DFT results

Cu1 Ni1(112̄0) (P6̄m2), film 6.2 angstroms in thickness | LDA | density of electronic states g(E) within roughly 0.2 eV on either side of the Fermi level 1.238 states/eV per atom
C2 Hf3 N1(001) (Immm), film 19.4 angstroms in thickness | GGA-PBEsol | surface formation energy 4.25 J/m²
α-TiNBr (Pmmn), sheet, 2 layers | PET-MAD-S 1.6+D3(BJ) (machine-learned potential) | cleaving energy 0.29 J/m²
Ge1 O8 Si3 (Cmmm), Ag_Si center (site 1 of 2), 1/6 substitution | HSE | calculated largest spacing between adjacent energy levels near the Fermi level 2.911 eV | calculated gap between the highest occupied and lowest unoccupied levels 0.000 eV
GeSb2Se2Te2, neutral Se vacancy (next to 3 Sb) in a sheet, 28-atom cell, from the pure elements | optB88-vdW (remark: doubtful: it includes the strain energy of another functional's geometry) | defect formation energy 1.62 eV
aluminum orthophosphate(100) (I4̄), film 5.1 angstroms in thickness | GGA-PBE (remark: doubtful: it includes the strain energy of another functional's geometry) | surface formation energy 0.61 J/m²
wurtzite magnesia(101̄0), film 8.6 angstroms in thickness | GGA-PBE | E_vac − E_CBM 2.65 eV [experiment: MgO (Fm-3m): electron affinity 1 eV]
W4S5Te3 (P3m1) | PBE+D3(BJ) | a-axis length 3.269 Å | c-axis length 25.47 Å
aluminum diboride(112̄0) (P6/mmm), film 10.5 angstroms in thickness | rSCAN | work function Φ 4.85 eV
A15 niobium stannide, neutral V_Sn center, simulation box of 32 atoms | GGA-PBEsol | mean radial shift ⟨Δr⟩ of the defect's first neighbours (negative if inward) -0.041 Å | max. displacement of host atoms 0.042 Å
Co3 Ge1 Si2 Ti3 (P31m), neutral Ti_Si center, supercell size: 27 atoms, reference: pure elements | GGA-PBE | defect formation energy 2.68 eV
willemite-II Si3N4 (I-43d), V substituting for Si, 1 in 12 | GGA-PBE | substitutional energy 1.64 eV
hcp cobalt, Pt_Co center, 4.17% Pt doping | GGA-PBEsol | density of electronic states g(E) within roughly 0.4 eV on either side of the Fermi level 0.978 states/eV per atom | DOS spin polarization near EF -46.60 % | net spin magnetisation per cell 36.58 μB | maximum spin magnetic moment on a single atom 1.612 μB
VPt2Se6 (C2/m), sheet, 2 layers | r²SCAN+rVV10 (remark: doubtful: the cells may differ in a second way, such as a distortion that only some of them made, so their differences needn't come from the stated change) | net spin moment 0.11 μ_B/atom
α-gallia(0001), film 6.8 angstroms in thickness | GGA-PBE | mean distance to the closest neighbouring atom 1.887 Å | extent of the slab's atomic coordinates along the surface normal 4.561 Å | closest atom–atom distance 1.799 Å
Al1 As1 In1 P1(112̄0) (P3m1), film 8.1 angstroms in thickness | GGA-PBEsol | mean distance to the closest neighbouring atom 2.425 Å | extent of the slab's atomic coordinates along the surface normal 7.010 Å | closest atom–atom distance 2.328 Å